First-principles data

[HSE06 hybrid DFT] Ti₆GeSi₂ [No. 189], (10-10) surface, 5.9 Å slab: density of states within about 0.2 eV of the Fermi level = 0.848 states/eV per atom
[BEEF-vdW] InSn₅ [No. 65], (010) surface, 7.2 Å slab (remark: doubtful): density of states within about 0.2 eV of the Fermi level = 0.831 states/eV per atom
[HSE06 hybrid DFT] Ti₃B₃N [No. 63], (001) surface, 6.0 Å slab: density of states within about 0.2 eV of the Fermi level = 0.308 states/eV per atom
[r2SCAN meta-GGA] SrAuAg [No. 187], (11-20) surface, 4.7 Å slab: density of states within about 0.2 eV of the Fermi level = 0.464 states/eV per atom